Calculated properties

Ag₂ZnSiO₄ (space group I4̄)
functional: DFT-r2SCAN
remark: signs depend on the cell's orientation
r63^el: 3.90 pm/V
r41^el: 4.07 pm/V
r13^el: 0.07 pm/V
r51^el: 0.07 pm/V

Zr₃O₃N₂ (space group Cmc2₁)
functional: DFT-r2SCAN
remark: signs depend on the cell's orientation
r13^el: 0.97 pm/V
r51^el: 0.91 pm/V
r33^el: -0.77 pm/V
r42^el: -0.20 pm/V
r23^el: -0.19 pm/V

Ag₂Al₂TeS₃ (space group C2)
functional: DFT-r2SCAN
remark: signs depend on the cell's orientation
r32^el: 1.03 pm/V
r43^el: 1.06 pm/V
r52^el: 0.87 pm/V
r41^el: 0.83 pm/V
r63^el: 0.91 pm/V
r22^el: 0.78 pm/V

AgAlSiO₄ (space group I4̄)
functional: DFT-r2SCAN
remark: signs depend on the cell's orientation
r13^el: 0.21 pm/V
r51^el: 0.21 pm/V
r63^el: -0.02 pm/V
r41^el: -0.02 pm/V

MgIn2GeO6 (space group R3)
functional: DFT-r2SCAN
remark: signs depend on the cell's orientation
r13^el: -0.04 pm/V
r33^el: 0.53 pm/V
r11^el: -0.22 pm/V
r22^el: -0.13 pm/V
r51^el: -0.04 pm/V
r41^el: 0.00 pm/V

Y₃CuGeS₇ (space group P6₃)
functional: DFT-r2SCAN
remark: signs depend on the cell's orientation
r33^el: 0.30 pm/V
r13^el: 0.25 pm/V
r51^el: 0.26 pm/V
r41^el: 0.00 pm/V

ScInTe₃ (space group Cmc2₁)
functional: r2SCAN and r2SCAN+rVV10
remark: signs depend on the cell's orientation
r33^el: 2.29 pm/V
r51^el: -2.31 pm/V
r23^el: -1.96 pm/V
r13^el: -2.57 pm/V
r42^el: -1.31 pm/V

MgScAlO4 (space group R3m)
functional: DFT-r2SCAN
remark: signs depend on the cell's orientation
r22^el: 0.29 pm/V
r33^el: 0.27 pm/V
r13^el: 0.06 pm/V
r51^el: 0.07 pm/V